Calculated properties

We ran r²SCAN+D3(BJ)-ATM on Cl4 Hf1 I2 Rb2 in I4/mmm (remark: doubtful: it includes the strain energy of another functional's geometry) and found that its formation energy referenced to the Fm-3m phases of Rb₂HfCl₆ and Rb₂HfI₆ is 14.77 meV per atom.